Crystal & Space group & Case & Functional & Remark & Result \\
\hline
α-As2Te3 & C2/m & holes & r²SCAN with spin–orbit coupling & The undoped crystal's own electrons and holes change the coefficient by 10 μV/K or more up to 10¹⁹ per cm³ at 600 K and up to 10²⁰ at 900 K, and the second set's often at heavier doping and lower temperature too. Those values, of which some even have their sign reversed, hang on the gap, and on giving electrons and holes the same relaxation time. r2SCAN usually makes a gap too narrow. HSE06 gives these bands a gap of 0.58 eV & thermoelectric power at 300 K and a carrier density of 1e+18 cm⁻³ 434 μV K⁻¹; thermoelectric power at 300 K and a carrier density of 1e+19 cm⁻³ 246 μV K⁻¹; thermoelectric power at 300 K and a carrier density of 1e+20 cm⁻³ 117 μV K⁻¹; thermoelectric power at 300 K and a carrier density of 1e+21 cm⁻³ 47 μV K⁻¹ \\
MgIn2Te4 & I-4 & holes & r²SCAN with spin–orbit coupling & - & thermoelectric power at 300 K and a carrier density of 1e+18 cm⁻³ 497 μV K⁻¹; thermoelectric power at 300 K and a carrier density of 1e+19 cm⁻³ 305 μV K⁻¹; thermoelectric power at 300 K and a carrier density of 1e+20 cm⁻³ 135 μV K⁻¹; thermoelectric power at 300 K and a carrier density of 1e+21 cm⁻³ 40 μV K⁻¹ \\
Ba2 I2 O1 & Ibam & free holes & HSE06 with spin–orbit coupling & - & thermoelectric power at 300 K and a carrier density of 1e+18 cm⁻³ 497 μV K⁻¹; thermoelectric power at 300 K and a carrier density of 1e+19 cm⁻³ 303 μV K⁻¹; thermoelectric power at 300 K and a carrier density of 1e+20 cm⁻³ 141 μV K⁻¹; thermoelectric power at 300 K and a carrier density of 1e+21 cm⁻³ 66 μV K⁻¹ \\
In1 O3 Sc1 & P6$_3$/mmc & electrons in the conduction band & HSE06 with spin–orbit coupling & - & thermoelectric power at 300 K and a carrier density of 1e+18 cm⁻³ -347 μV K⁻¹; thermoelectric power at 300 K and a carrier density of 1e+19 cm⁻³ -163 μV K⁻¹; thermoelectric power at 300 K and a carrier density of 1e+20 cm⁻³ -48 μV K⁻¹ \\